First-principles data

At the MP2 (PySCF) level, the formation of Cl2HSi–In(CH3)–SnH3 from In(CH3) and Cl2HSi–SnH3 by insertion shows an insertion barrier of 66.31 kJ/mol, a reaction energy of -69.23 kJ/mol and a singlet-triplet gap of the attacker of 200.55 kJ/mol. According to r²SCAN (our DFT code, on a learned potential's structure), a Σ13(510) grain boundary in Mo with a vacancy at the tight site has a specific resistance of 0.5633 fΩ m². At the PET-MAD (a learned potential) level, a Σ9(221) boundary in copper with sulfur segregated to interstitial site 1 shows a segregation energy per defect of -0.0872 eV and an excess volume of 0.979 Å. At the PET-MAD (a learned potential) level, oxygen on Re(0001) at -4.8% strain shows a O adsorption energy at 1/4 ML of -4.43 eV, a O adsorption energy from 1/4 to 1/2 ML of -4.29 eV, a O adsorption energy from 1/2 to 1 ML of -3.60 eV and a upright O vibration at 1/4 ML of 587 cm⁻¹. According to PET-MAD (a learned potential, grain ang: 18, relaxed ang: 12), the H-decorated Σ3(111) GB in Ir (interstitial position 1) has a segregation energy per defect of -0.275 eV, a boundary energy of -0.64 J/m² and an excess volume of 0.530 Å. According to OrbMol (a learned potential, on PBE0 structures), the insertion of CHF into H3Si-NH2 has a binding energy of the complex of 45.61 kJ/mol and a reaction energy of -279.06 kJ/mol. At the r²SCAN level, an amorphous Ti0.50Si0.50 contact on Si (wide sample 4) with In in place of the Si atom at site 22 in the film (adjacent to 8 Ti and 2 Si) shows a volume added by the dopant of 5.95 Å³, an energy left once the dopant is taken out of 0.00058 eV and a volume change left once the dopant is taken out, in size of 0.56 Å³. At the PET-MAD (a learned potential) level, O on Be(0001) under -1.3% strain shows a O adsorption energy at 1/4 ML of -4.42 eV, a O adsorption energy from 1/4 to 1/2 ML of -4.28 eV, a O adsorption energy from 1/2 to 1 ML of -2.35 eV and a upright O vibration at 1/4 ML of 499 cm⁻¹.